DFT results

r2SCAN+rVV10 predicts that Si(100)-p(2×2) + 6.8 F/nm², adsorbed on the bare buckled-dimer surface (1.18 nm² supercell) (remark: from a provisional projection) has a mean F-Si ICOHP (added F bonded to 1 Si) of -8.17 eV and a mean F-Si bond order ICOBI (added F bonded to 1 Si) of 0.67.